DFT results

compound  case  functional  result
aqueous species SbOCl2(OH)3²⁻  octahedral, singlet  B3LYP-D4/C-PCM with 12 explicit outer waters  mean bond length ⟨Sb–Cl⟩ 2.538 angstrom; average antimony–oxo bond length 1.914 angstrom; average Sb–O(hydroxide) bond length 2.021 angstrom; number of solute–H···OH₂ hydrogen bonds to the outer waters 3; number of H-bonds accepted from outer-shell waters 9
aqueous species SbCl5²⁻  square pyramidal, singlet  B3LYP-D4/C-PCM with 12 explicit outer waters  mean bond length ⟨Sb–Cl⟩ 2.644 angstrom; number of solute–H···OH₂ hydrogen bonds to the outer waters 0.00; number of H-bonds accepted from outer-shell waters 8
uncharged aqueous species [SbCl2(OH)(H2O)]  seesaw, singlet  B3LYP-D4/C-PCM with 12 explicit outer waters  mean bond length ⟨Sb–Cl⟩ 2.526 angstrom; average Sb–O(hydroxide) bond length 2.000 angstrom; mean Sb–O(water) bond distance 2.388 angstrom; number of solute–H···OH₂ hydrogen bonds to the outer waters 3; number of H-bonds accepted from outer-shell waters 4